First-principles data

With r2SCAN + T-matrix and Boltzmann transport, we obtain for V on Si's site in 3C-SiC [F-43m] (charge +1, no free-carrier scattering, 1e20 defects/cm³) (remark: this method missed its lab check on dopants that give free carriers; the defect's scattering is probably a little low; may not be converged in the phonon mesh) a lattice thermal conductivity κL at 300 K including only the force-constant perturbation of the defect of 373 W m-1 K-1.